Simulation summary

| compound | space group | theory | result |
|---|---|---|---|
| MnInCrO4 | Imma | r²SCAN+U shifted to the HSE06 gap | refractive index at long wavelengths 2.03; electronic permittivity 4.12; refractive index at 589 nm 2.09; birefringence at long wavelengths 0.011; birefringence at 589 nm 0.015; Abbe number 25 |
| La8Sn3Bi3 | C2 | r²SCAN+rVV10 | elastic constant (C11) 86.0 GPa; elastic constant (C12) 30.4 GPa; elastic constant (C13) 40.1 GPa; elastic constant (C22) 98.0 GPa; elastic constant (C23) 30.3 GPa; elastic constant (C33) 85.2 GPa |
| CdNiF5 | C2/c | r²SCAN+U | magnetic moment 0.00 μB per atom |
| C3H6BiN9O | P21/c | r²SCAN+rVV10 | formation energy 0.09 eV per atom |